{"formula": "HgTl2C2", "sg": "P-3m1, No. 164", "case": "substitutional gold on the mercury site, Au doping level: 25%", "xc": "LDA", "DOS near E_F (about ±0.4 eV) [states/eV per atom]": 0.479}
{"formula": "BiSc3SeTe5", "sg": "Cm", "case": "sheet, 1 layer", "xc": "LDA", "enthalpy of formation [eV/atom]": -0.86}
{"formula": "Bi3SbTe6", "sg": "Cm, No. 8", "case": "free-standing 2D crystal, 1 ML", "xc": "PBE+D3(BJ)", "cleaving energy [J/m^2]": 0.45}
{"formula": "InBiTaSbO8", "sg": "Cm, No. 8", "xc": "SevenNet-0+D3(BJ) (machine-learned potential)", "remark": "doubtful: the cell and its end members may not have kept one structure", "enthalpy of mixing ΔH_mix from the Cm end members Bi2TaSbO8 and In2TaSbO8 [meV atom⁻¹]": 16.62}
{"formula": "VW2CN2 (010) surface", "sg": "Amm2, No. 38", "case": "7.1 Å thick layer", "xc": "r²SCAN+rVV10", "remark": "doubtful: it includes the strain energy of another functional's geometry", "E_surf [J/m^2]": 3.30}
{"formula": "HfTiO4", "sg": "C2/m", "case": "(100) surface, 6.1 Å film", "xc": "r²SCAN+D3(BJ)-ATM", "electron affinity (EA) [eV]": 3.51}
{"formula": "HfSnSi2O8", "sg": "I-4m2", "case": "Al substituting for Sn, 1 in 4", "xc": "PBE", "remark": "doubtful: the moment doesn't fit the electron count, so bands are partly filled on this k-mesh", "total spin moment m_s of the cell [μ_B]": 0.852, "maximum local spin moment [μ_B]": 0.145}
{"formula": "Nb2WMoSe8", "sg": "Pmm2, No. 25", "case": "neutral vacant niobium site (site 2 of 2), supercell size: 24 atoms, reference: pure elements", "xc": "SevenNet-l3i5 (machine-learned potential)", "remark": "doubtful: it includes the strain energy of another functional's geometry", "formation energy E_f [eV]": 3.91}
{"formula": "PtAu (10-10) surface", "sg": "R-3m, No. 166", "case": "4.9 Å thick layer", "xc": "r2SCAN", "DOS near E_F (about ±0.2 eV) [states/eV per atom]": 0.891}
{"formula": "Ti2P", "sg": "P31m, No. 157", "case": "substitutional sulfur on the phosphorus site (site 2 of 2), 1/9 substitution", "xc": "PET-MAD-S 1.6 (machine-learned potential)", "substitution energy E_sub [eV]": 0.06}
{"formula": "Rh3Si2", "sg": "P-3m1", "case": "Pt substituting for Rh (12-fold site), 1 in 18", "xc": "r²SCAN+rVV10", "remark": "doubtful: it includes the strain energy of another functional's geometry", "substitution energy E_sub [eV]": 0.24}
{"formula": "Au3Zn", "sg": "Pm-3m", "case": "(111) surface, 4.6 Å film", "xc": "PBEsol", "work function φ [eV]": 4.96}
{"formula": "Pd3PtAl3Ge", "sg": "R3, No. 146", "xc": "r2SCAN", "remark": "doubtful: it includes the strain energy of another functional's geometry", "enthalpy of formation [eV/atom]": -0.83}
{"formula": "In3P2Sb (100) surface", "sg": "I-4m2, No. 119", "case": "6.5 Å thick layer", "xc": "PBEsol", "electron affinity (EA) [eV]": 4.63}
{"formula": "CoCu2 (110) surface", "sg": "C2/m, No. 12", "case": "9.4 Å thick layer", "xc": "PBEsol", "E_surf [J/m^2]": 2.29}
{"formula": "tetragonal silicon disulfide (110) surface", "case": "13.3 Å thick layer", "xc": "PBEsol", "E_surf [J/m^2]": 0.70}